Task: estimate the r²SCAN+rVV10 result for AsO4Sb (space group P2_1/m).
Answer: computed electronic band gap of an unsupported layer 4.40 eV